First-principles data

According to r2SCAN, GeTa(PO4)3 (#161) has an E(VB) − E(VB−1) of 0.07 eV.
At the r2SCAN level, KH4Cl5 (#88) shows an E(VB) − E(VB−1) of 0.00 eV.
At the r2SCAN level, Hf3SiO8 (#121) shows an E(VB) − E(VB−1) of 0.00 eV.
According to r2SCAN, CsCO2N4 (P-1) has an E(VB) − E(VB−1) of 0.20 eV.
According to r2SCAN, TlNO2 (P3121) has an E(VB) − E(VB−1) of 0.04 eV.
At the r2SCAN level, InTaO4 (#65) shows an E(VB) − E(VB−1) of 0.43 eV.
At the r2SCAN+rVV10 level, PbBi4S7 (Cm) shows an E(VB) − E(VB−1) of 0.22 eV.
According to r2SCAN+rVV10, ordered ZnTe0.8Se0.2 (#156) has an E(VB) − E(VB−1) of 0.00 eV.
According to r2SCAN, SnNbO4 (Cm) has an E(VB) − E(VB−1) of 1.84 eV.
According to r2SCAN, YBO2Te (#36) has an E(VB) − E(VB−1) of 0.66 eV.
According to r2SCAN+rVV10, CsAuAl2Br8 (#148) has an E(VB) − E(VB−1) of 0.01 eV.
According to r2SCAN+rVV10, SbBO3 (C2/c) has an E(VB) − E(VB−1) of 0.00 eV.
According to r2SCAN, Na2S2O7 (P-1) has an E(VB) − E(VB−1) of 0.03 eV.
According to r2SCAN+rVV10, FrRbS2 (#44) has an E(VB) − E(VB−1) of 0.25 eV.
According to r2SCAN+rVV10, C10H8ClN3O2Zn (#2) has an E(VB) − E(VB−1) of 0.18 eV.
At the r2SCAN level, Al2S3 (#167) shows an E(VB) − E(VB−1) of 0.00 eV.